Computed values

compound, space group, theory, real part of the dielectric function at 633 nm, imaginary part of the relative permittivity at 633 nm
CaAu6In, Amm2, r2SCAN, -17, 9.2
Ca2AlSi2, Immm, r2SCAN, 0.67, 15
RuZnGe4, I4/mcm, r2SCAN, 10, 31
Ba3Sr2Al5Sn, P-6m2, r2SCAN, 1.0, 22
Pd3BiP, Imma, r2SCAN, 2.1, 20
CrFeB, Ima2, r2SCAN, 7.0, 28
ordered Zr0.25Ti0.75Se2, R-3m, r²SCAN+rVV10, -1.4, 9.5
Y3Se4, C2/m, r²SCAN+rVV10, 3.6, 0.75